r2SCAN+rVV10 run on R3m NiS(11-20) on Fm-3m Cu(111) finished: work of separation (WoS) = 2.08 J/m^2, shortest nearest-neighbour distance across the interface = 2.29 Å
r2SCAN+rVV10 run on cubic sodium chloride (100)/cubic calcium sulfide (100) junction, fit 2 finished: work of separation (WoS) = 0.238 J/m^2, shortest nearest-neighbour distance across the interface = 3.02 Å, interfacial dipole = -0.142 eV
r2SCAN+rVV10 run on fcc platinum (110)/tetragonal strontium molybdate (001) junction, fit 2 (remark: this method failed a lab check: work of separation) finished: work of separation (WoS) = 0.993 J/m^2
r2SCAN+rVV10 run on hexagonal CaAgP (10-10)/cubic cadmium sulfide (111)A junction finished: work of separation (WoS) = 1.31 J/m^2, shortest nearest-neighbour distance across the interface = 2.68 Å, interfacial dipole = -1.36 eV
r2SCAN+rVV10 run on cubic zinc selenide (110)/tetragonal copper zinc germanium selenide (101) junction, fit 3 finished: work of separation (WoS) = 0.477 J/m^2, shortest nearest-neighbour distance across the interface = 2.41 Å, interfacial dipole = -0.501 eV
r2SCAN+rVV10 run on rock-salt erbium arsenide (100)/β′-TaRu (101) junction finished: work of separation (WoS) = 2.39 J/m^2, shortest nearest-neighbour distance across the interface = 2.57 Å, contact potential difference = -0.599 eV
r2SCAN+rVV10 run on wurtzite-derived Mg2PN3 (100)/chalcopyrite silver aluminum telluride (110) junction finished: work of separation (WoS) = 0.722 J/m^2, shortest nearest-neighbour distance across the interface = 1.85 Å, interfacial dipole = -1.59 eV
r2SCAN+rVV10 run on WC-type zirconium monotelluride (11-20)/hexagonal copper(II) sulfide (0001) junction finished: work of separation (WoS) = 2.49 J/m^2, shortest nearest-neighbour distance across the interface = 2.52 Å, contact potential difference = -0.0725 eV
r2SCAN+rVV10 run on hexagonal titanium (10-10)/rock-salt magnesium oxide (100) junction (remark: this method failed a lab check: work of separation) finished: work of separation (WoS) = 1.77 J/m^2
r2SCAN+rVV10 run on cubic potassium bromide (100)/cubic lead telluride (100) junction finished: work of separation (WoS) = 0.396 J/m^2, shortest nearest-neighbour distance across the interface = 3.44 Å, interfacial dipole = -0.887 eV
r2SCAN+rVV10 run on fcc rhodium (100)/tetragonal MnGa (110) junction, fit 3 finished: work of separation (WoS) = 5.26 J/m^2, shortest nearest-neighbour distance across the interface = 2.53 Å, contact potential difference = 0.707 eV
r2SCAN+rVV10 run on Fm-3m LiCl(100) on Pnma SrSnO3(010) finished: work of separation (WoS) = 0.750 J/m^2, shortest nearest-neighbour distance across the interface = 1.83 Å, interfacial dipole = 2.09 eV
r2SCAN+rVV10 run on orthorhombic zirconium pentatelluride (010)/fcc actinium (111) junction finished: work of separation (WoS) = 1.79 J/m^2, shortest nearest-neighbour distance across the interface = 3.17 Å, contact potential difference = 1.39 eV
r2SCAN+rVV10 run on body-centered tetragonal indium (110)/monoclinic zirconium trisulfide (001) junction (remark: this method failed a lab check: work of separation) finished: work of separation (WoS) = 0.409 J/m^2
r2SCAN+rVV10 run on β-PbF2 (110)/cubic lead selenide (110) junction finished: work of separation (WoS) = 0.600 J/m^2, shortest nearest-neighbour distance across the interface = 2.63 Å, interfacial dipole = -0.511 eV
r2SCAN+rVV10 run on rock-salt potassium fluoride (100)/mullite-type Bi2Al4O9 (010) junction finished: work of separation (WoS) = 0.243 J/m^2, shortest nearest-neighbour distance across the interface = 2.38 Å, interfacial dipole = -0.375 eV
r2SCAN+rVV10 run on Pbcn MgNb2O6(100) on Pca21 HfO2(210) finished: work of separation (WoS) = 2.21 J/m^2, shortest nearest-neighbour distance across the interface = 1.95 Å, interfacial dipole = -1.55 eV
r2SCAN+rVV10 run on P6/mmm HfB2(0001) on P-3m1 MgCl2(0001) (remark: this method failed a lab check: work of separation) finished: work of separation (WoS) = 0.282 J/m^2
r2SCAN+rVV10 run on cubic rubidium calcium fluoride (100)/orthorhombic Si2CN4 (100) junction finished: work of separation (WoS) = 1.02 J/m^2, shortest nearest-neighbour distance across the interface = 1.66 Å, interfacial dipole = -1.90 eV
r2SCAN+rVV10 run on 4H-CdBr2 (0001) [4H polytype]/β-YSF (0001) junction finished: work of separation (WoS) = 0.204 J/m^2, shortest nearest-neighbour distance across the interface = 3.18 Å, interfacial dipole = -0.831 eV
r2SCAN+rVV10 run on rock-salt lithium fluoride (100)/cubic gallium phosphide (110) junction, fit 2 finished: work of separation (WoS) = 0.152 J/m^2, shortest nearest-neighbour distance across the interface = 2.27 Å, interfacial dipole = -1.70 eV
r2SCAN+rVV10 run on P-3m1 MgCl2(0001) on C2/c ZnSiO3(110) finished: work of separation (WoS) = 0.244 J/m^2, shortest nearest-neighbour distance across the interface = 2.91 Å, interfacial dipole = -0.378 eV
r2SCAN+rVV10 run on fcc cobalt (100)/β-WP2 (010) junction finished: work of separation (WoS) = 2.78 J/m^2, shortest nearest-neighbour distance across the interface = 2.19 Å, contact potential difference = -0.530 eV
r2SCAN+rVV10 run on P42/mnm MgF2(100) on P21/m PbTi3O7(100) finished: work of separation (WoS) = 0.364 J/m^2, shortest nearest-neighbour distance across the interface = 1.93 Å, interfacial dipole = 0.838 eV